First-principles data

[r2SCAN+rVV10] α-cristobalite SiO2(101) with a single-silanol surface concentration of 4.9 × 10¹⁴ cm⁻², reaction Si-O-H* + Zr(NMe2)4 → Si-O-Zr(NMe2)3* + HNMe2 (next cycle's ligand exchange; following O-H* + SiCl4 → O-SiCl3* + HCl and then O-SiCl3* + H2O → O-SiCl2(OH)* + HCl and then O-SiCl2(OH)* + H2O → O-SiCl(OH)2* + HCl and then O-SiCl(OH)2* + H2O → O-Si(OH)3* + HCl; the grafted Si is bonded to one O of the surface), calculated in a cell of 1.63 square nanometers (remark: not checked against measurements): ΔE_ads of the pre-reaction complex (negative when bound) = -1.63 eV, E_rxn (non-interacting reactants to non-interacting products) = -1.37 eV, reaction energy ΔE at the best site sampled, with reactants and products at infinite separation = -1.64 eV, ΔE (separated reactants → adsorbed products, before desorption) = -2.10 eV, energy of desorption of the volatile reaction product = 0.73 eV
[DD-PBE0 on HSE06 geometries] beta-Si3N4 (P6_3/m), silicon-site carbon next to silicon-site hafnium, charge +1, spin 1/2, about C1 symmetry, nucleus: Si with 4 N at 1.70 to 1.77 Å, 3.28 Å from the atom with the most spin: net spin within the atom's Voronoi cell = 0.001 electrons
[PBEsol on rescaled r2SCAN geometries] Pd2 Si1 (P-62m), interstitial boron atom, secondary low-lying site, B bonded to 6 Pd and 2 Si, Si sublattice distorted off its ideal sites, 1.06 Å from the nearest unrelaxed Si site (remark: not checked against measurements): ZPE-uncorrected site energy measured from the r2SCAN-preferred boron site (coordination of 2 Si and 3 Pd) = 0.07 eV
[r2SCAN+rVV10] bare 4H-SiC(11-20), Ga atom (in C2H6Ga; bonded to 2 C, and to C of the surface) of reacted GaMe3 (split into C2H6Ga (on C) and CH3 (on Si)), coverage 0.93 per nm² (remark: other products may be lower): shortest Ga–C bond length = 1.97 Å, d_max(Ga–C) = 1.98 Å, Ga–C bond length to the surface = 2.01 Å, height relative to the topmost heavy atom of the surface before adsorption = 1.5 Å
[r2SCAN + transition-state theory with a kT/h prefactor] near-interface trivalent germanium (two Ge back bonds, one O back bond), HfO2 on Ge(001), 0.4 Å into the Ge from interface 2, the lower (001) face of Ge against HfO2, total charge 0, reaction: Ge-H → bare Ge + H on a nearby anion (remark: one path at one site in one model; not checked against measurements): log10 of the reverse-reaction rate per second with zero-point vibrational energy correction, 125 °C = 2.6, log10 of the reverse-reaction rate per second with zero-point vibrational energy correction, 400 °C = 7.0
[ωB97M-V//ωB97X-D3(BJ)] gas-phase dissociation MgCp(NEt2) → Mg(NEt2) + Cp (remark: not checked against measurements): bond cleavage energy at 0 K = 3.72 eV
[optB88-vdW//rev-vdW-DF2] reaction 2 Ni(iPr-dad)2(g) + 3/2 SiHCl3(g) → Ni2Si(s) + 2 iPr-dad(g) + 1/2 SiCl4(g) + 2 CH3CHCH2(g) + 2 CH2CCH2(g) + 4 HCN(g) + 7/2 H2(g) + 5/2 HCl(g), iPr-dad: 1,4-diisopropyl-1,4-diazabutadiene (remark: this method missed its lab check, putting depositions too far uphill): ΔE_el for the reaction = 13.36 eV, Δ_rG at 200 °C, p_i = 1 bar for every gas = 1.64 eV, Δ_rG at 300 °C, p_i = 1 bar for every gas = -0.46 eV, Δ_rG at 400 °C, p_i = 1 bar for every gas = -2.55 eV
[r2SCAN with half a core hole] Ga-Zn-O in the amorphous phase (Ga:Zn at. ratio 1:5), O atom (neighbours Ga at 1.87 Å (which has 4 O), Ga at 1.90 Å (4 O), Ga at 1.92 Å (4 O)), quenched, defect-free, sample ID 7, 1 eV broadening applied, energy calibrant: measured ZnO peak (remark: such values missed their lab check; a learned potential made the glass): X-ray absorption onset E_onset at the O K edge (0.25 Mb criterion) = 532.81 eV, normalized first moment of the O K-edge XAS spectrum over 528–548 eV = 539.23 eV, O K-edge XANES peak energy (peak 1 of 3) = 536.7 eV, E_peak (O K-edge XAS, 2nd of 3 peaks) = 539.8 eV, hν at O K-edge XAS peak 3 of 3 = 543.8 eV
[PBE0-D3(BJ)/SMD//B3LYP-D4 with no outer waters] complexation reaction [Ge(H2O)4]²⁺ + F⁻ → [GeF(H2O)2]⁺ + 2 H2O in water (remark: the same calculation in ωB97M-V/SMD missed its lab check; the method's mean absolute error on like measurements is 10.0 log units): common logarithm of the equilibrium binding constant at 25 °C = 28.1
[r2SCAN with semicore states] amorphous indium gallium zinc oxide with an atomic ratio of In:Ga:Zn = 2:3:1, Ga atom (bonded to 5 O at 1.84 to 2.29 Å) (the higher in coupling of 2 such), quenched sample no. 7, free of defects (remark: such values missed their lab check; a learned potential made the glass): ⁷¹Ga quadrupole coupling constant (C_Q) = 20.0 MHz
[transition-state theory on r2SCAN+rVV10] amorphous-phase As2Se3, one NH3 molecule, single-cell bottleneck, center-to-nearest-atom distance 2.41 Å in the pristine glass, closest approach 2.35 Å between H and Se (remark: not checked against measurements; a learned potential made the glass; may hold only below about 10^4 Pa; a lower path may be missing; uncertain by an order of magnitude or more; a real film may be far more permeable): log10 permeability coefficient (mol m⁻¹ s⁻¹ Pa⁻¹) for that cell at 25 °C, dilute gas = -22.7
[r2SCAN ΔSCF on r2SCAN+rVV10 geometries] bare hexagonal La2O3(0001) surface, Si atom (in SiH3; bonded to 3 H, and to 2 La of the surface) of reacted Si2H6 (split into SiH3 (on O) and SiH3 (on La)), θ = 0.83 nm⁻² (remark: its lab check passed, but had no case like this; other products may be lower; a little less sure, as it converged slowly): Si 2p3/2 BE (vs. E_vac of the adsorbate-free surface, one-point calibration to experiment) = 103.72 eV
[DFT (r2SCAN)] amorphous In-Ga-Zn oxide (In:Ga:Zn = 5:1:3), O atom (bonded to 4 In; 3.09 Å from the defect) at an O vacancy holding two H (charge 0; as two H on metals; the missing O was bonded to 2 In and 2 Zn; nearest metals In at 2.1 Å, Zn at 2.3 Å, In at 2.4 Å, Zn at 2.6 Å and Zn at 3.7 Å) (remark: such values missed their lab check; a learned potential made the glass): oxygen-17 quadrupolar coupling C_Q = -1.98 MHz, quadrupole asymmetry parameter η = 0.89
[r2SCAN+rVV10] perovskite BaTiO3 with 1 Y for Ti and 1 interstitial H in 8 formula units, lowest arrangement found, stress-free, space group P1, pseudocubic axes a ≤ b ≤ c (remark: not checked against measurements): a = 4.028 Å, unit-cell edge length b = 4.066 Å, length of lattice vector c = 4.134 Å, volume per formula unit = 67.70 Å³, mean interoctahedral B–X–B bond angle = 171.0 deg, maximum lattice angle deviation from 90° = 0.3 deg
[r2SCAN+rVV10] Re_5 adsorbed on C54-phase TiSi2(001), clean surface (remark: the thin slab distorts; the surface is metastable, as it has a lower form; this method missed its lab check; reactions weren't searched for, so a lower one may exist): energy of the surface-bond-breaking configuration relative to the lowest-energy intact configuration = -3.36 eV
[r2SCAN+rVV10] H-covered AlN(000-1), reaction CH3(g) + H* → CH4(g) (abstraction by a radical) at a surface N atom, H on three top atoms in four, 1.00 nm² cell (remark: charges from the smooth valence density): Bader charge on the reacting N atom in the transition state = -1.86 e, Bader charge on the reacting H atom in the transition state = 0.25 e, Bader charge on the reacting C atom in the transition state = -0.10 e
[DD-PBE0] O interstitial defect in a low-density amorphous InGaZnO4 network (5.24 g cm⁻³), relative to (1/2)O2 with E_F at the CB minimum, site whose relaxed q = 0 state is a peroxy group, bonds in Å: first O to Ga 1.89 and Zn 2.11, second O to Ga 1.93 and Zn 2.18 (remark: a learned potential made the glass; not checked against measurements, and a related check on crystals missed; one site in one model; includes a lasting rearrangement of the glass): ΔE_f (charge -2) = -2.54 eV
[DFT (r2SCAN)] Al substituting for Si at the coincidence interface of tetragonal MoSi2(110) with Si-terminated 3C-SiC(111), substituting on the most open Si site, one solute atom per 0.71 nm², matched at 4:9 surface cells, rotated by 0.1°, SiC strained by -2% and -2.3% (remark: not checked against measurements; an idealized interface, with no sites tried inside the SiC): solute binding energy relative to a substitutional site in bulk MoSi2, negative if bound = 0.03 eV
[RPBE//rev-vdW-DF2] SiH3CH3(ads) → SiH2CH3(ads) + H(ads) on Si-terminated RhSi(011), MnP structure with axes b < a < c, at an Cl precoverage of 8.8 nm⁻², 1.58 nm² of surface per periodic cell (remark: it binds differently on the clean surface): E_TS(covered) − E_TS(clean), both relative to the gas phase = 0.91 eV
[ωB97M-V/C-PCM//B3LYP-D4] the aqueous cleavage of the Si-N bond of Si(NH2)F2-NHSiH3 (a cluster model of silicon nitride) by water (helped by NH3), 3 further explicit waters, etchant at 1 mol/L, associative path (remark: this method missed its lab check): G_rel of the 3rd intermediate (adduct, T = 25 °C, zero at isolated reactants) = 7.5 kJ mol⁻¹, ΔG(separated reactants → adduct Int4) at 25 °C = -1.6 kJ mol⁻¹, ΔG of the fifth intermediate (adduct) vs. separated reactants at 25 °C = -28.3 kJ mol⁻¹, Gibbs free energy of TS6 (Si-N bond cleavage) relative to the separated reactants at 25 °C = -7.8 kJ mol⁻¹, ΔG(separated reactants → product complex) at 25 °C = -43.9 kJ mol⁻¹
[r2SCAN+rVV10 on r2SCAN geometries] Cl-terminated Ge(100)-(2×1) (one Cl per dimer atom), one impact of a neutral 50 eV Ar atom, 0° incidence, aimed 0.1 Å from the midpoint of the widest opening between the uppermost atoms, line of flight 0.09 Å from a Ge atom lying 2.6 Å beneath the top and 1.91 Å from another Ge atom lying 4.0 Å beneath the top, T_slab = 0 K, at the force maximum on the projectile (remark: not checked against measurements; one trajectory, not a mean): potential energy V (zero for the slab at rest with the projectile far away) = 34.14 eV
[PBEsol on r2SCAN geometries] excess Y atom in non-crystalline Ir45Ta55, inserted into the largest voids, then relaxed, average over sites (remark: the same calculation in r2SCAN missed its lab check; a learned potential made the glass; single hops understate the barrier to diffusion): smallest single-jump activation barrier = 3.04 eV
[r2SCAN+rVV10] isolated lead adatom on Ru(0001) at full hydrogen coverage of the fcc hollows (remark: this method missed its lab check on barriers): adatom migration barrier for hopping in the most favorable direction = 0.055 eV
[r2SCAN on r2SCAN+rVV10 geometries] (10-10) surface of GaN with one NH2 group bound to each outermost gallium atom and one hydrogen atom to each outermost nitrogen atom, surface N atom (bonded to 2 H and Ga, and to Ga of the adsorbate; donating an H bond to N; level with the adsorbate-free surface's top heavy atom) beside the adsorbed product of the step N-H* + GaMe3 → N-GaMe2* + CH4, θ = 1.01 nm⁻² (remark: the product may have lower forms): ground-state QTAIM charge of N = -1.41 e, Bader charge of N with the core hole (hole charge included) = -1.33 e
[r2SCAN+rVV10//rev-vdW-DF2] the reaction CH2* + O* → CH* + OH* on Rh(100) (remark: the same calculation in rev-vdW-DF2 missed its lab check): E_a relative to separately adsorbed reactants = 1.00 eV
[rev-vdW-DF2//r2SCAN+rVV10] hydroxylated α-Al2O3(0001), with 15.3 bridging OH per nm², reaction O-H* + SnMe(NMe2)3 → O-SnMe(NMe2)2* + HNMe2 (first ligand exchange), 1.37 nm² cell (remark: not checked against measurements): ΔE_ads of the pre-reaction complex (negative when bound) = -1.06 eV, reaction energy ΔE at the best site sampled, with reactants and products at infinite separation = -1.32 eV, ΔE (separated reactants → adsorbed products, before desorption) = -0.39 eV
[DFT (r2SCAN)] wurtzite GaN with Ca on 16.7% of the cation sites and Si on 16.7% of the cation sites, (0001) film at 0% biaxial strain, one quasi-random Ga32Ca8Si8N48 cell, single domain (remark: not checked against measurements): piezoelectric stress constant e33 = 0.59 C/m², piezoelectric stress constant e31 = -0.45 C/m², piezoelectric stress constant e15 = -0.29 C/m², substrate-clamped piezoelectric coefficient (e31,f) = -0.65 C/m²
[DFT (r2SCAN)] t-ZrO2, zirconium-site lanthanum: Δr(La) from the lattice site, q = +1 = 0.07 Å
[HSE06 on r2SCAN geometries] Ga-Zn-O in the amorphous phase (Ga:Zn at. ratio 5:1), O atom (bonded to 3 Ga; 3.58 Å from the defect) at an O vacancy holding one H (charge +1; as H on metal; the missing O was bonded to 3 Ga; nearest metals Ga at 1.6 Å, Ga at 1.9 Å, Ga at 3.0 Å, Ga at 3.2 Å and Ga at 3.6 Å) (remark: such values missed their lab check; a learned potential made the glass; includes a lasting rearrangement of the glass; the sign means little, as η is near 1): oxygen-17 quadrupolar coupling C_Q = 5.22 MHz
[r2SCAN+rVV10//rev-vdW-DF2] CH2C(CH)CH2* → CH2C(C)CH2* + H* on Al/Cu-terminated η2-CuAl(001) (axes b < c < a) (remark: not checked against measurements): ΔE_rxn (species adsorbed separately) = 0.73 eV
[hybrid DFT (HSE06)] Ga vacancy point defect near the junction of GaN(0001) and Al0.25Ga0.75N lattice-coherent with it in the plane, d = 3.6 Å into GaN from interface 1, the (0001) (Ga-polar) face of GaN against Al0.25Ga0.75N, 4-fold N coordination, Fermi level at the GaN valence-band maximum, vs. α-Ga (remark: one site in one model; a broken-symmetry spin state; a hybrid's energy for a metal is a doubtful reference; not checked against measurements): ΔE_f, charge state +1 = 7.14 eV
[harmonic transition-state theory on RPBE//rev-vdW-DF2] the reaction HfH(cyclo[CCHCHCHCH])(NH)* → Hf(cyclo[CCHCHCHCH])(NH)* + H* on Hf/N-terminated HfN(100): log10 k_fwd (s⁻¹) at 200 °C = 0.7, log10 k_fwd (s⁻¹) at 300 °C = 3.0, log10 k_fwd (s⁻¹) at 400 °C = 4.6, lg(k_rev/s⁻¹) at 300 °C, site-normalised, unit coverages = 9.1